DFT results

According to PBE, In3GaAlSb5 in #1 (Cm ordered phase, 42% dissimilar pairs) has a total energy with respect to the Cm configuration with 37% unlike-atom pairs of -1.338 meV/atom.